Computed values

LDA run on FeCo3PtNi3 (space group P-4m2), Cu substituting for Co (next to 4 Co, 4 Ni and 4 Pt), 1 in 12 finished: D(E) averaged from about 0.4 eV below to about 0.4 eV above EF = 1.157 states/eV per atom, spin polarisation near the Fermi level = -48.07 %, net spin magnetic moment per cell = 37.26 Bohr magnetons, max. atomic spin moment ms = 2.595 Bohr magnetons
r2SCAN run on ordered W0.125Mo0.875N (space group P2/m, #10) finished: D(E) averaged from about 0.4 eV below to about 0.4 eV above EF = 0.371 states/eV per atom
PBE run on Co4Zr6GeSi5 (space group Cm, #8), vanadium on the Zr site (site 5 of 6), 8.33% V finished: D(E) averaged from about 0.4 eV below to about 0.4 eV above EF = 0.742 states/eV per atom
PBEsol run on SmMn2Si2 (space group I4/mmm), Mo substituting for Mn, under -3% of biaxial strain in the (001) plane (on the ordered crystal's own axes), 10% Mo (remark: doubtful) finished: D(E) averaged from about 0.4 eV below to about 0.4 eV above EF = 1.694 states/eV per atom, spin polarisation near the Fermi level = 69.10 %
PBEsol run on Nb3B2 (space group P4/mbm, #127) finished: D(E) averaged from about 0.4 eV below to about 0.4 eV above EF = 0.321 states/eV per atom
PBEsol run on ordered Hf0.5Ti0.5N (space group C2, #5), Bi_Hf defect (site 3 of 3), 16.7% Bi finished: D(E) averaged from about 0.4 eV below to about 0.4 eV above EF = 0.408 states/eV per atom
PBEsol run on ordered PtGe0.5Si0.5 (space group P4mm, #99) finished: D(E) averaged from about 0.4 eV below to about 0.4 eV above EF = 0.186 states/eV per atom
r2SCAN run on Fe2As (space group P4/nmm, #129), Zn_Fe defect (12-fold site), 1 in 16 finished: D(E) averaged from about 0.4 eV below to about 0.4 eV above EF = 0.767 states/eV per atom, spin polarisation near the Fermi level = -41.27 %, net spin magnetic moment per cell = 36.82 Bohr magnetons, max. atomic spin moment ms = 2.757 Bohr magnetons
r2SCAN run on Hf2TiCN2 (space group P3m1), P substituting for C, 1 in 4 finished: D(E) averaged from about 0.4 eV below to about 0.4 eV above EF = 0.285 states/eV per atom
PBE run on Mo3RuNi2Si3 (space group P3m1), neutral Ru-on-Ni antisite (next to 5 Mo and 3 Si), 36-atom cell finished: D(E) averaged from about 0.4 eV below to about 0.4 eV above EF = 0.458 states/eV per atom
PBEsol run on Nb2Zr3HfN6 (space group P-6m2, #187) finished: D(E) averaged from about 0.4 eV below to about 0.4 eV above EF = 0.350 states/eV per atom, G_VRH = 165.3 GPa, VRH Young's modulus = 416.5 GPa, elastic constant C11 = 530.0 GPa, elastic constant C12 = 171.3 GPa, elastic constant C13 = 158.2 GPa
PBE run on B1 HfC, S_C defect, 1 in 27 finished: D(E) averaged from about 0.4 eV below to about 0.4 eV above EF = 0.154 states/eV per atom
PBE+D3(BJ) run on Pt3TeSe5 (space group Cm, #8), neutral v_Se defect (site 4 of 5), 27-atom cell finished: D(E) averaged from about 0.4 eV below to about 0.4 eV above EF = 0.369 states/eV per atom
PBEsol run on CdMg4SeTe4 (space group R-3m), Sb substituting for Mg (next to 6 Te), 25% Sb finished: D(E) averaged from about 0.4 eV below to about 0.4 eV above EF = 0.196 states/eV per atom
PBE run on PbTaSe2 (space group P-6m2, #187) (remark: doubtful) finished: D(E) averaged from about 0.4 eV below to about 0.4 eV above EF = 0.333 states/eV per atom
r2SCAN run on AlInScAs3 (space group P3m1, #156) finished: D(E) averaged from about 0.4 eV below to about 0.4 eV above EF = 0.233 states/eV per atom